Formula & Case & Method & Remark & Result \\
\hline
β-Si3N4(0001) with 6.0 NH2 and 6.0 NH per nm² & reaction N-Si(NCO)3* + NH3 → N-Si(NCO)2(NH2)* + HNCO (co-reactant's ligand exchange; following N-H* + Si(NCO)4 → N-Si(NCO)3* + HNCO; the grafted Si is bonded to one NH of the surface), 1.50 nm² cell & transition-state theory on r2SCAN+rVV10 & this method missed its lab check on barriers; a higher saddle may lie on the way; the products lie above the transition state & common logarithm of the rate coefficient in s⁻¹ for reaction from the adsorbed state at T = 300 °C 7.0; common logarithm of the rate coefficient in s⁻¹ for reaction from the adsorbed state at T = 400 °C 7.6 \\
(101) face of α-cristobalite (SiO$_{2}$) bearing 4.9 single silanols (≡Si–OH) per square nanometre & reaction O-SiH2(NEt2)* + H2O2 → O-SiH2(OOH)* + HNEt2 (co-reactant's ligand exchange; following O-H* + SiH2(NEt2)2 → O-SiH2(NEt2)* + HNEt2; the grafted Si is bonded to one O of the surface), 1.63 nm² surface cell & transition-state theory on HSE06-D3(BJ)//r2SCAN+rVV10 & r2SCAN+rVV10 missed its lab check on barriers; other bonds change too & common logarithm of the rate coefficient in s⁻¹ for reaction from the adsorbed state at T = 300 °C 8.7; common logarithm of the rate coefficient in s⁻¹ for reaction from the adsorbed state at T = 400 °C 9.3 \\
clean Ge(111)-2×2 with adatoms & reaction GeH3C4H9(g) → GeH2C4H9* + H* (dissociative adsorption; GeH2C4H9 goes to the Ge adatom and H to the Ge rest atom) at an adatom and the nearest rest atom (bare Ge and bare Ge), 1.66 nm² cell & transition-state theory on HSE06-D3(BJ)//r2SCAN+rVV10 & r2SCAN+rVV10 missed its lab check on barriers & log10 of the rate coefficient in s⁻¹ for crossing the barrier out of the adsorbed state at 300 °C 3.7; log10 of the rate coefficient in s⁻¹ for crossing the barrier out of the adsorbed state at 400 °C 5.0; log10 of the rate coefficient in s⁻¹ for crossing the barrier out of the adsorbed state at 500 °C 5.9 \\
otherwise clean Si$_{0.5}$Ge$_{0.5}$(001)-(2×1) strained to the Si lattice constant (−2.0%) & reaction SnH2* → SnH* + H* (decomposition of an adsorbed fragment; the group's H moves to a surface Ge atom that is bonded to its site) bridging neighbouring atoms of two dimers in one row (Si and Si), surface cell area 2.36 nm² & transition-state theory on HSE06-D3(BJ)//r2SCAN+rVV10 & r2SCAN+rVV10 missed its lab check on barriers; a state with two lone dangling bonds may have a lower, spin-polarized form; one random arrangement of the alloy & log k (base 10, s⁻¹), 400 °C 8.2; log k (base 10, s⁻¹), 600 °C 9.2; log k (base 10, s⁻¹), 800 °C 9.9; log k (base 10, s⁻¹), 1000 °C 10.3 \\
hydroxylated hexagonal La2O3(0001), with 10.0 OH per nm² & reaction O-H* + O-Ta(NtBu)(NEt2)2* → (O)2Ta(NtBu)(NEt2)* + HNEt2 (later ligand exchange; following O-H* + Ta(NtBu)(NEt2)3 → O-Ta(NtBu)(NEt2)2* + HNEt2; the grafted Ta is bonded to one O and one OH of the surface), 1.20 nm² cell & transition-state theory on HSE06-D3(BJ)//r2SCAN+rVV10 & r2SCAN+rVV10 missed its lab check on barriers; may be largely strain; other bonds change too; the products lie above the transition state & log k (base 10, s⁻¹), 100 °C 7.4; log k (base 10, s⁻¹), 200 °C 8.4; log k (base 10, s⁻¹), 300 °C 9.1; log k (base 10, s⁻¹), 400 °C 9.6 \\
Si(001) 2×1 surface without co-adsorbates & reaction SbH2* → SbH* + H* (decomposition of an adsorbed fragment; the group's H moves to a surface Si atom that is three or more bonds from its site, and its Sb atom bonds to a surface Si atom that is bonded to its site) at the two atoms of one dimer (Si-SbH2 and Si-H), surface cell area 2.36 nm² & transition-state theory on HSE06-D3(BJ)//r2SCAN+rVV10 & r2SCAN+rVV10 missed its lab check on barriers; a bare dimer is flat rather than buckled in some state; a spin crossing wasn't calculated; its electronic state is in doubt; the forward barrier counts from a state in which a bond has already changed & log10[k(400 °C)/s⁻¹], starting from an intermediate 7.0; log10[k(600 °C)/s⁻¹], starting from an intermediate 8.3; log10[k(800 °C)/s⁻¹], starting from an intermediate 9.1; log10[k(1000 °C)/s⁻¹], starting from an intermediate 9.6 \\
hydroxylated α-Al$_{2}$O$_{3}$(0001) surface bearing 15.3 bridging OH per nm² & reaction OH* + H2O2 → OOH* + H2O (surface group's replacement), 1.37 nm² surface cell & transition-state theory on HSE06-D3(BJ)//r2SCAN+rVV10 & not checked against measurements; a lower path may exist; the product isn't quite the equation's; the products lie above the transition state & common logarithm of the rate coefficient in s⁻¹ for reaction from the adsorbed state at T = 100 °C -25.4; common logarithm of the rate coefficient in s⁻¹ for reaction from the adsorbed state at T = 200 °C -17.2; common logarithm of the rate coefficient in s⁻¹ for reaction from the adsorbed state at T = 300 °C -11.9; common logarithm of the rate coefficient in s⁻¹ for reaction from the adsorbed state at T = 400 °C -8.1 \\
hydroxylated β-Ga2O3(010), with 5.8 terminal OH and 5.8 bridging OH per nm² & reaction O-H* + O-GaCl2* → (O)2GaCl* + HCl (later ligand exchange; following O-H* + GaCl3 → O-GaCl2* + HCl; the grafted Ga is bonded to one O and two OH of the surface), 1.37 nm² cell & transition-state theory on HSE06-D3(BJ)//r2SCAN+rVV10 & r2SCAN+rVV10 missed its lab check on barriers; a lower path may exist; the products lie above the transition state; the saddle may be that of another motion & log k (base 10, s⁻¹), 100 °C -5.0; log k (base 10, s⁻¹), 200 °C -1.1; log k (base 10, s⁻¹), 300 °C 1.5; log k (base 10, s⁻¹), 400 °C 3.3 \\
bixbyite In$_{2}$O$_{3}$(111) with a bridging hydroxyl coverage of 3.4 OH/nm² & reaction O-Sn(tBu)(NMe2)2* + H2O → O-Sn(tBu)(NMe2)(OH)* + HNMe2 (co-reactant's ligand exchange; following O-H* + Sn(tBu)(NMe2)3 → O-Sn(tBu)(NMe2)2* + HNMe2; the grafted Sn is bonded to one O of the surface), surface cell area 1.78 nm² & transition-state theory on ωB97M-V//r2SCAN+rVV10 & r2SCAN+rVV10 missed its lab check on barriers; a higher saddle may lie on the way & log10 of the rate coefficient in s⁻¹ for crossing the barrier out of the adsorbed state at 300 °C 2.1; log10 of the rate coefficient in s⁻¹ for crossing the barrier out of the adsorbed state at 400 °C 3.6 \\
clean AlN(10$\bar{1}$0) slab & reaction PH3(g) → PH2* + H* (dissociative adsorption; PH2 goes to the Al atom and H to the N atom) at two top atoms that face each other across a trough (bare Al and bare N), 1.23 nm² surface cell & transition-state theory on HSE06-D3(BJ)//r2SCAN+rVV10 & r2SCAN+rVV10 missed its lab check on barriers & common logarithm of the rate coefficient in s⁻¹ for reaction from the adsorbed state at T = 1100 °C 12.4; common logarithm of the rate coefficient in s⁻¹ for reaction from the adsorbed state at T = 1350 °C 12.5; common logarithm of the rate coefficient in s⁻¹ for reaction from the adsorbed state at T = 1600 °C 12.6 \\
hydroxylated monoclinic HfO$_{2}$($\bar{1}$11) surface bearing 2.3 terminal OH and 2.3 bridging OH per nm² & reaction O-H* + SiH(NMe2)3 → O-SiH(NMe2)2* + HNMe2 (first ligand exchange), 1.31 nm² surface cell & transition-state theory on HSE06-D3(BJ)//r2SCAN+rVV10 & r2SCAN+rVV10 missed its lab check on barriers; a higher saddle may lie on the way & common logarithm of the rate coefficient in s⁻¹ for reaction from the adsorbed state at T = 100 °C 6.2; common logarithm of the rate coefficient in s⁻¹ for reaction from the adsorbed state at T = 200 °C 7.5; common logarithm of the rate coefficient in s⁻¹ for reaction from the adsorbed state at T = 300 °C 8.3; common logarithm of the rate coefficient in s⁻¹ for reaction from the adsorbed state at T = 400 °C 8.9 \\
adsorbate-free AlSb(110) & reaction PH2C(CH3)3(g) → PHC(CH3)3* + H* (dissociative adsorption; PHC(CH3)3 goes to the Al atom and H to the Sb atom) at two bonded surface atoms (bare Al and bare Sb), surface cell area 1.61 nm² & transition-state theory on r2SCAN+rVV10 & this method missed its lab check on barriers & log10 of the rate coefficient in s⁻¹ for crossing the barrier out of the adsorbed state at 400 °C 2.1; log10 of the rate coefficient in s⁻¹ for crossing the barrier out of the adsorbed state at 550 °C 4.1; log10 of the rate coefficient in s⁻¹ for crossing the barrier out of the adsorbed state at 700 °C 5.5 \\
hydroxylated monoclinic-phase ZrO$_{2}$ ($\bar{1}$11), bridging OH site density 4.5 per nm² & reaction O-H* + O-ZrBr3* → (O)2ZrBr2* + HBr (later ligand exchange; following O-H* + ZrBr4 → O-ZrBr3* + HBr; the grafted Zr is bonded to two O and one OH of the surface), surface cell area 1.33 nm² & transition-state theory on HSE06-D3(BJ)//r2SCAN+rVV10 & r2SCAN+rVV10 missed its lab check on barriers; may be largely strain; the products lie above the transition state; the saddle may be that of another motion & log10[k(100 °C)/s⁻¹], starting from an intermediate -13.3; log10[k(200 °C)/s⁻¹], starting from an intermediate -7.7; log10[k(300 °C)/s⁻¹], starting from an intermediate -4.0; log10[k(400 °C)/s⁻¹], starting from an intermediate -1.4 \\
otherwise H-covered InN(0001)-2×2 with N adatoms & reaction CH3* + H* → CH4(g) (recombinative desorption) at an adatom and the nearest rest atom (N-CH3 and In-H), 1.30 nm² cell & transition-state theory on rev-vdW-DF2//r2SCAN+rVV10 & r2SCAN+rVV10 missed its lab check on barriers; a lower path may exist & log k (base 10, s⁻¹), 400 °C -13.7; log k (base 10, s⁻¹), 550 °C -8.7; log k (base 10, s⁻¹), 700 °C -5.2 \\
adsorbate-free Al(111) & reaction Et* + H* → C2H6 (ligand's removal by adsorbed hydrogen; following C2H6 → Et* + H*), surface cell area 1.10 nm² & transition-state theory on rev-vdW-DF2//r2SCAN+rVV10 & not checked against measurements & log k (base 10, s⁻¹), 100 °C 1.5; log k (base 10, s⁻¹), 200 °C 4.0; log k (base 10, s⁻¹), 300 °C 5.6; log k (base 10, s⁻¹), 400 °C 6.8 \\
hydroxylated rutile SnO2(110), with 4.7 terminal OH and 4.7 bridging OH per nm² & etch step *Sn + *OH + HCl(g) + H2O(g) → *Sn-Cl + H2O(g) + H2O(g) (HCl turning OH into H2O, with H2O as the proton's relay), 1.29 nm² supercell & transition-state theory on r2SCAN+rVV10 & not checked against measurements; a barrierless path may exist; may be too low, as electrons may enter the slab's coarsely sampled conduction band; sensitive to the slab's thickness; the products lie above the transition state & common logarithm of the rate constant in s⁻¹ at 25 °C for barrier crossing from an intermediate 1.0; common logarithm of the rate constant in s⁻¹ at 250 °C for barrier crossing from an intermediate 6.0; common logarithm of the rate constant in s⁻¹ at 600 °C for barrier crossing from an intermediate 8.6 \\